r²SCAN gives NiGaO₃ in P6₃/mmc a net magnetization of 0.20 μ_B/atom. rVV10 predicts that TiPtSSe₃ in Pm (biaxially strained by +1.5% in the (100) plane) has a softest optical mode frequency at q = 0 (negative if unstable) of 81.31 cm⁻¹. vdW-DF gives InGaAl₂N₄ in P4̄2m (+2% equibiaxial strain in (001), other strain components zero) a computed electronic band gap of 1.61 eV. PBEsol+D3(BJ) gives Cs₂AlBr₅ in P4/mmm a cell volume per atom of 34.5 Å³/atom. GGA-PBEsol predicts that KInC₂O₆ in R3̄ (biaxially strained by -0.8% in the (0001) plane) has a softest optical mode frequency at q = 0 (negative if unstable) of 102.8 cm⁻¹, a relative permittivity εr (electronic contribution, averaged over directions) of 2.790, a direction-averaged n(0) of 1.670 and an optical anisotropy Δn (ne − no) of -0.252. r²SCAN gives Na2LiInBr2Cl4 in P1 (+1.6% uniaxial strain along [100], other dimensions held) a strain energy of 0.769 meV per atom and a uniaxial stress (tension positive) of 0.573 GPa. r²SCAN+rVV10 gives Ti₆O in P3̄1m (+1.2% [0001] uniaxial strain) an electronic density of states near the Fermi level (within about 0.2 eV) of 0.698 states/eV per atom, a strain energy of 1.759 meV per atom and a uniaxial stress (tension positive) of 2.973 GPa. SOGGA gives CoPdSi in F4̄3m a c44 of 50.90 GPa, a ν_VRH of 0.348, an aggregate compressional wave velocity VP of 6.004 km s⁻¹, a shear sound speed (polycrystalline) of 2.900 km s⁻¹ and a Debye temperature from elastic wave velocities of 409.8 K. MACE-MPA-0+D3(BJ) (machine-learned potential) predicts that Li₂NaTa₃O₉ in P3̄m1 has a softest optical mode frequency at q = 0 (negative if unstable) of -122.1 cm⁻¹. r²SCAN gives ordered Mg₀.₅Zn₀.₅O in R3̄m (+1.6% [0001] uniaxial strain) a strain energy of 2.280 meV per atom and a uniaxial stress (tension positive) of 4.892 GPa. HSE predicts that NiAs-type IrSn (biaxially strained by +1.5% in the (112̄0) plane) has a softest optical mode frequency at q = 0 (negative if unstable) of 103.2 cm⁻¹. GGA-PBEsol gives Cu₂ZnZrSe₄ in I4̄2m (+3% shear, axes [001] and [100]) a strain energy of 0.657 meV per atom and a shear stress of 0.323 GPa. r²SCAN predicts that SrPd₂Al₃ in P6/mmm has a computed electronic band gap of 0.00 eV. PET-OMat-S (machine-learned potential) gives TaNi in P4/nmm a cell volume per atom of 14.5 Å³/atom. rVV10 gives OF₂ in I4₁/amd (under 0.5 GPa) a cell volume per atom of 14.8 Å³/atom. SevenNet-l3i5 (machine-learned potential) predicts that NbVN₂ in Imm2 has a G_VRH of 106.6 GPa, an E_VRH of 282.7 GPa, a ν_VRH of 0.326, an aggregate compressional wave velocity VP of 7.617 km s⁻¹, a shear sound speed (polycrystalline) of 3.869 km s⁻¹ and a Debye temperature from elastic wave velocities of 598.8 K. r²SCAN predicts that ordered W₀.₅Mo₀.₅C in Pmm2 has a softest optical mode frequency at q = 0 (negative if unstable) of 197.2 cm⁻¹. HSE gives BeCu₂GeTe₄ in I4̄2m (same cell size and shape as BeCu₂SiTe₄) (remark: doubtful) a computed electronic band gap of 0.35 eV. MACE-MPA-0 (machine-learned potential) gives BaPt in P6₃/mmc (remark: without LO-TO splitting) a highest-frequency Γ mode without LO–TO splitting of 128 cm⁻¹. GGA-PBEsol gives ZrWSi in Pnma a softest optical mode frequency at q = 0 (negative if unstable) of 113.4 cm⁻¹. HSE gives CaMgTe₂ in R3̄m (remark: without LO-TO splitting) a highest-frequency Γ mode without LO–TO splitting of 249 cm⁻¹. r²SCAN gives EuIr3B2 in P6/mmm an electronic density of states near the Fermi level (within about 0.2 eV) of 0.728 states/eV per atom, a spin polarisation near the Fermi level of 74.40 % and a highest spin magnetic moment among all atomic sites of 6.447 μ_B. GGA-PBEsol gives MgAl₂SeSTe₂ in P1 a G_VRH of 17.38 GPa, an E_VRH of 44.47 GPa, a ν_VRH of 0.279, an aggregate compressional wave velocity VP of 3.846 km s⁻¹ and a shear sound speed (polycrystalline) of 2.129 km s⁻¹. PET-OMat-S (machine-learned potential) gives KInSe in Cmcm a G_VRH of 5.99 GPa, an E_VRH of 16.56 GPa and a ν_VRH of 0.383. GGA-PBEsol gives GaAl₂P₂N in Imm2 a K0 of 107 GPa. r²SCAN gives CaZn3SeTe3 in R3m (+0.8% biaxial strain in the (0001) plane) a strain energy of 1.015 meV per atom and an average of the two in-plane principal stresses (tension taken as positive) of 0.659 GPa. MACE-MPA-0 (machine-learned potential) gives Li₂TlAs in Fm3̄m a G_VRH of 13.82 GPa, an E_VRH of 37.24 GPa, a c11 of 61.39 GPa, a c12 of 30.26 GPa, a c44 of 12.77 GPa and a ν_VRH of 0.347. PBEsol+DMFT predicts that MnCo2FeN in P4/mmm has a maximum dynamically screened moment of a d shell in the paramagnetic state of 2.920 μ_B and a maximum instantaneous local moment of a d shell of 3.256 μ_B. HSE gives ScYO₃ in R3̄ (same cell size and shape as ScInO₃) a computed Eg^dir of 6.486 eV. MACE-MPA-0 (machine-learned potential) gives La3P2O in Immm a cell volume per atom of 23.9 Å³/atom. PET-OMat-S (machine-learned potential) predicts that SrCuAg in P6̄m2 has a G_VRH of 17.60 GPa, an E_VRH of 46.14 GPa, a c11 of 71.96 GPa, a c12 of 40.97 GPa, a c13 of 27.80 GPa and a c33 of 45.64 GPa. AM05 predicts that Hf2CuC in P63/mmc has a cell volume per atom of 15.0 Å³/atom.